bare RuAl(110), surface Ru atom (bonded to 6 Al and 4 Ru, and to C of the adsorbate; 0.1 Å above the adsorbate-free surface's top heavy atom; one of 2 alike) beside intact adsorbed CH3, coverage 1.00 per nm² by r²SCAN ΔSCF on r²SCAN+rVV10 geometries (remark: its lab check passed, but had no case like this) → ruthenium 3d5/2 core-electron binding energy shift (ΔCEBE) from the same level in the substrate 0.09 eV, initial-state Ru 3d5/2 chemical shift referenced to the substrate signal 0.21 eV, Ru 3d5/2 core-level shift from the substrate line (final-state part only) -0.12 eV